Simulation summary

Compound  Space group  System  Method  Remark  Result
SrSb₁.₅Bi₀.₅O₆  P3̄1m, #162  substitutionally disordered alloy  HSE06 hybrid DFT  -  theoretical energy gap 3.67 eV
rock-salt MgO  -  N-vacancy pair (N_O–V_Mg)  HSE06 hybrid DFT  N_O–v_Mg can rearrange into a lower defect  metastable E(+2/+1) - E_VBM 0.78 eV; metastable E_CBM - E(+2/+1) 5.76 eV; metastable E(+1/0) - E_VBM 2.54 eV; metastable donor ionization energy (+1/0) 4.00 eV; metastable acceptor ionization energy (0/−1) 1.48 eV; metastable E_CBM - E(0/−1) 5.06 eV
zinc-blende SiGe  F-43m  As on Si's site next to interstitial H, an ordered alloy  HSE06 hybrid DFT  As_Si–H_i(0) can rearrange into a lower defect; As_Si–H_i can rearrange into a lower defect; shallow levels aren't counted  most negative stable charge state 0 e
CoFeB  Fmmm, #69  (010) facet, outermost layer a half-occupied layer of Fe, subsurface 2 Co  r2SCAN meta-GGA  -  work function φ 4.23 eV
CuAu-ordered Ga₀.₅Al₀.₅N  -  -  r2SCAN meta-GGA  -  d_NN(Al–N) 1.89 Å; d_NN(Ga–N) 1.95 Å
ZnLa₅Te₄  I4/m, #87  (100) facet, outermost layer a half-occupied layer of LaZn, subsurface LaTe  r2SCAN+rVV10  -  out-of-plane displacement of outer lanthanum atoms (positive away from the slab centre) -0.21 Å; out-of-plane displacement of outer zinc atoms (positive away from the slab centre) -0.19 Å
Al₂GaCu₃Se₆  C2, #5  (112̄) facet, outermost layer 3 Cu, subsurface 3 Se, 3 Cu, 3 Se and 3 Al, from the bulk band edges  HSE06 hybrid DFT  -  ionization potential 5.73 eV
BN  F4̄3m, #216  C-vacancy pair (C_N–V_B)  HSE06 hybrid DFT  C_N–v_B(+1) can rearrange into a lower defect; C_N–v_B can rearrange into a lower defect  pairing energy for p-type limit, E_F = E_v (> 0 is attractive) 1.71 eV
FePd7  I4/mmm  (101) surface, ending in half a plane of Fe over Pd  r2SCAN meta-GGA  -  on-site magnetic moment μ of the outermost Fe atoms 3.54 Bohr magnetons; on-site magnetic moment μ of the outermost Pd atoms 0.28 Bohr magnetons
BiGdO₄  C2/c, #15  (021) facet, outermost layer a half-occupied layer of O, subsurface O, a half-occupied layer of O and O  r2SCAN meta-GGA  -  theoretical E_g,surf 0.65 eV
BiY₃O₇  P1̄, #2  neutral O vacancy, under O-rich conditions, 2i site with fractional coordinates 0.3, 0.07, 0.51  r2SCAN meta-GGA  -  energy of formation 1.71 eV
W₂Ca₂N₅  C2/m, #12  dilute Cu impurity  r2SCAN meta-GGA  it replaces Ca; with a chemical potential of -2.83 eV for the replaced atom  dissolution energy from the elemental solute 0.49 eV